Computed values

crystal; space group; method; remark; formation energy [eV/atom]
AlTiNd₂O₆; P4/mmm, #123; MACE-MPA-0 (machine-learned potential); not the ground state; -3.28
TiZrSn₂O₆; P4mm, #99; DFT-PBE; -; -2.38